When the TaS₃(102̄)/RbCl(100) interface is calculated with r²SCAN+rVV10 (remark: this method failed a lab check: work of separation), the work of separation is 0.188 J/m².
When the MgCl₂(0001)/hexagonal MoS₂(0001) interface is calculated with r²SCAN+rVV10, the work of separation is 0.219 J/m², the shortest distance across is 3.53 Å and the interface dipole is -0.0480 eV.
We ran r²SCAN+rVV10 on C2/m Sc2Si2O7(010) on C2/m In2Si2O7(010), fit 2 and found that its work of separation is 3.24 J/m², its shortest distance across is 2.08 Å and its interface dipole is -0.564 eV.
When the ScS(100)/NbPd₃(001) interface is calculated with r²SCAN+rVV10, the work of separation is 2.04 J/m², the shortest distance across is 2.37 Å and the contact potential is -2.00 eV.
We ran r²SCAN+rVV10 on the HfS₂(0001)/SnS₂(0001) interface and found that its work of separation is 0.275 J/m², its shortest distance across is 3.71 Å and its interface dipole is -0.0468 eV.
We ran r²SCAN+rVV10 on F-43m ZnS(110) on F-43m BeSe(110) and found that its work of separation is 1.49 J/m², its shortest distance across is 2.08 Å and its interface dipole is -0.154 eV.
We ran r²SCAN+rVV10 on the LiI(100)/InP(100) interface and found that its work of separation is 0.565 J/m², its shortest distance across is 2.62 Å and its interface dipole is -0.0667 eV.
When W(110) on top of TiAl-terminated Ti₃AlC(001) is calculated with r²SCAN+rVV10, the work of separation is 4.06 J/m², the work of adhesion (at most twice the metal's surface energy) is 4.06 J/m², the contact angle is 87.8 degrees and the spacing is 2.18 Å.
When the Co₂FeAl(100)/SrSnO₃(010) interface is calculated with r²SCAN+rVV10 (remark: this method failed a lab check: work of separation), the work of separation is 2.66 J/m².
When the TiN(100)/CaCl₂(100) interface is calculated with r²SCAN+rVV10 (remark: this method failed a lab check: work of separation), the work of separation is 0.256 J/m².
We ran r²SCAN+rVV10 on P63/mmc Ti(0001) on I41/a CaWO4(101) (remark: this method failed a lab check: work of separation) and found that its work of separation is 2.34 J/m².
When the WN(101̄0)/Li₂Te(110) interface, coincidence cell 3 is calculated with r²SCAN+rVV10 (remark: this method failed a lab check: work of separation), the work of separation is 0.437 J/m².